Within r2SCAN meta-GGA, CeYBiO2 (I4mm, #107) is found to have a N(EF) of 0.50 per eV per atom.
Within r2SCAN meta-GGA, La2PdAu3Al4 (P-4m2, #115) is found to have a N(EF) of 0.51 per eV per atom.
LaScRu (P4/nmm, #129) was studied in r2SCAN meta-GGA, where its N(EF) equals 0.68 per eV per atom.
Pd3In2Sb (Cmcm) was studied in r2SCAN meta-GGA, where its N(EF) equals 0.43 per eV per atom.